DFT results

crystal	space group	system	functional	result
monoclinic GeCSi6	Pm	-	GGA-PBE	shortest distance from Ge to its first shell of neighbours 2.078 Å; longest distance from Ge to its first shell of neighbours 2.078 Å
hexagonal Hf3Cu4Ga2	P-62m	-	r²SCAN	density of states within about 0.2 eV of the Fermi level 0.452 states/eV per atom
hexagonal TaMo3S8	P-6m2	+1.5% (0001) biaxial strain	vdW-DF-cx	density of states within about 0.4 eV of the Fermi level 0.176 states/eV per atom; energy relative to the unstrained cell 6.808 meV/atom; mean in-plane stress, positive in tension 3.933 GPa
orthorhombic LiCu2F5	Cmcm	uniaxial [001] strain of +2.4%, laterally clamped	GGA-PBEsol	density of states within about 0.4 eV of the Fermi level 0.399 states/eV per atom; spin polarisation near the Fermi level -81.03 %; largest spin moment on one atom 0.717 μB; energy relative to the unstrained cell 2.262 meV/atom; uniaxial stress, positive in tension 2.467 GPa